| formula | symmetry | case | functional | result |
|---|---|---|---|---|
| MgSnP2 | P3m1, trigonal | O dopant on a P site (next to 1 Mg and 3 Sn), on 1 of 18 sublattice sites | HSE06+D3(BJ) | computed gap between the highest occupied and lowest unoccupied levels 0.000 eV; cell spin magnetic moment 1 μB; maximum local spin moment 0.060 μB |
| Li2AgAlN2 | Pmn21, orthorhombic | neutral Al self-interstitial, cell size N_atoms = 24 | DFT-PBE | computed gap between the highest occupied and lowest unoccupied levels 0.000 eV |
| HfZrTi2O8 | Cm | V substituting for Ti (site 1 of 2), 1 in 6 | hybrid DFT (HSE06) | computed gap between the highest occupied and lowest unoccupied levels 3.018 eV; cell spin magnetic moment 1 μB; maximum local spin moment 0.770 μB |
| ordered HgS0.2Se0.4Te0.4 | Cm, monoclinic | Ga dopant on a Hg site (next to 3 Se and 1 Te), on 1 of 15 sublattice sites | r²SCAN+rVV10 | computed gap between the highest occupied and lowest unoccupied levels 0.000 eV |
| ordered NaLiTe0.5Se0.5 | R3m, rhombohedral | neutral vacancy on the Se sublattice, cell size N_atoms = 24 | r²SCANh | computed gap between the highest occupied and lowest unoccupied levels 1.304 eV |
| MgZn2O3 | P3m1, trigonal | Ga dopant on a Zn site (site 1 of 4), Ga doping level: 25% | DFT (r2SCAN) | computed gap between the highest occupied and lowest unoccupied levels 0.000 eV |
| HfSnSe4 | P-3m1, trigonal | neutral Hf-on-Sn antisite defect, cell size N_atoms = 24 | DFT-PBE | computed gap between the highest occupied and lowest unoccupied levels 0.000 eV |
| marcasite-type RuSb2 | - | Bi dopant on a Sb site, on 1 of 16 sublattice sites | DFT-PBE | computed gap between the highest occupied and lowest unoccupied levels 0.000 eV |